First-principles data

- S₂SnZn (P6̄m2): DFT-LDA formation energy -0.46 eV per atom
- RhCuAl4 (I422): r2SCAN meta-GGA (remark: doubtful: it includes the strain energy of another functional's geometry) formation energy -0.43 eV per atom
- F₆Mn₂Rb (Imma): PBE+U formation energy -2.95 eV per atom
- AsGa₅N₂Sb₂ (C2): DFT (PBEsol) formation energy -0.12 eV per atom